First-principles data

- BaIn2AgZn (I4mm), on the lattice of BaMg2AgZn: r2SCAN meta-GGA (remark: without LO-TO splitting) highest zone-center phonon frequency 133 cm-1